PBE run on Eu3Ta2O3N4 (I4/mmm) finished: density = 9.12 g/cm³, energy relative to competing phases = 60 meV atom⁻¹, E_coh per atom = 6.25 eV/atom, density of states at the Fermi energy = 1.08 per eV per atom